{"compound": "wurtzite cadmium(II) selenide", "system": "under biaxial strain of -1.5% in the (11-20) plane, other dimensions fixed", "method": "HSE06", "calculated band-gap energy [eV]": 1.64, "expt.": "unstrained CdSe (P63mc): band gap 1.74 eV (300 K)"}
{"compound": "GaAl3AsSb3", "space_group": "P3m1", "system": "uniaxial [0001] strain of +2.4%", "method": "optB88-vdW", "calculated band-gap energy [eV]": 0.00}
{"compound": "SrCdSn2O6", "space_group": "R3", "method": "B3PW91", "calculated band-gap energy [eV]": 3.14}
{"compound": "Be4SeO3", "space_group": "P-43m", "method": "r2SCANh", "calculated band-gap energy [eV]": 2.79}
{"compound": "RhZn2In", "space_group": "I-4m2", "method": "SCAN", "calculated band-gap energy [eV]": 0.00}
{"compound": "BaLa2HfO6", "space_group": "R3", "method": "HSE06", "calculated band-gap energy [eV]": 5.45}
{"compound": "Cd3HgS2Te2", "space_group": "P3m1", "system": "uniaxial [0001] strain of +1%", "method": "LDA", "calculated band-gap energy [eV]": 0.00}
{"compound": "Y2ZnGeN4", "space_group": "I-4", "method": "PBEsol", "calculated band-gap energy [eV]": 2.11}
{"compound": "K2GeH6", "space_group": "Fm-3m", "system": "same cell size and shape as K2SiH6", "method": "r2SCAN0", "calculated band-gap energy [eV]": 2.90}
{"compound": "SnSi5", "space_group": "Imm2", "system": "uniaxial [001] strain of -1.5%", "method": "HSE06", "calculated band-gap energy [eV]": 0.79}
{"compound": "FrRbSe4", "space_group": "C2/m", "method": "PBEsol", "calculated band-gap energy [eV]": 0.00}
{"compound": "BaAu2P4", "space_group": "I4/mmm", "method": "BEEF-vdW", "calculated band-gap energy [eV]": 0.00}
{"compound": "calcium hafnium oxide (CaHfO3)", "space_group": "Cmcm", "method": "HISS+SOC", "calculated band-gap energy [eV]": 5.56}
{"compound": "ordered GaSe0.5S0.5", "space_group": "R3m", "method": "HSE06+D3(BJ)", "calculated band-gap energy [eV]": 2.07}
{"compound": "PtAl4", "space_group": "R-3m", "system": "same cell size and shape as NiAl4", "method": "HISS", "calculated band-gap energy [eV]": 0.00}
{"compound": "Co2SbAsS2", "space_group": "P21", "system": "+1% uniaxial strain along [001]", "method": "LDA", "calculated band-gap energy [eV]": 0.44}